According to PBEsol, Ba2IrCuS5O [Cm] has a formation energy of -1.02 eV per atom.

At the HSE06 level, Ti3Sn [I4/mmm] (remark: doubtful: it includes the strain energy of another functional's geometry) shows a formation energy of -0.31 eV per atom.

According to r2SCAN-L, SrPd2Au4 [I4/mmm] (remark: doubtful: it includes the strain energy of another functional's geometry) has a formation energy of -0.44 eV per atom.

At the r2SCAN-L level, ZrVSb [I4/mmm] (remark: doubtful: it includes the strain energy of another functional's geometry) shows a formation energy of -0.47 eV per atom.

At the vdW-DF level, Zr3Zn3N [Fd-3m] (remark: doubtful: it includes the strain energy of another functional's geometry) shows a formation energy of -0.82 eV per atom.

At the AM05 level, BaSrCa4P2Sb2 [I4mm] shows a formation energy of -1.05 eV per atom.

According to OFR2, CrRu5Si4 [P4/mmm] (remark: not the ground state; doubtful: it includes the strain energy of another functional's geometry) has a formation energy of -0.47 eV per atom.

According to MACE-MPA-0 (machine-learned potential), TaRhCu4 [F-43m] has a formation energy of -0.12 eV per atom.

According to PBEsol, CaMgAu4In2 [R-3m] has a formation energy of -0.50 eV per atom.

At the PET-OMat-S (machine-learned potential) level, MoW7N8 [Imm2] shows a formation energy of -0.30 eV per atom.

According to r²SCAN, Na2Ge2BiSbTe6 [Cm] has a formation energy of -0.39 eV per atom.

According to PET-MAD-S 1.6 (machine-learned potential), W3Mo2 [R-3m] has a formation energy of -0.01 eV per atom.

According to HSE06, W4Re3MoSn4 [Amm2] (remark: doubtful: it includes the strain energy of another functional's geometry) has a formation energy of 0.08 eV per atom.

At the PBEsol level, CrMoCN [P3m1] shows a formation energy of -0.37 eV per atom.

At the PBEsol level, CdO [Pm-3n] shows a formation energy of -0.95 eV per atom. In the lab, CdO (monteponite, Fm-3m) shows a formation enthalpy of -61.7 kcal/mol (298 K).

According to r²SCAN, LaNi3PtGa6 [Amm2] has a formation energy of -0.57 eV per atom.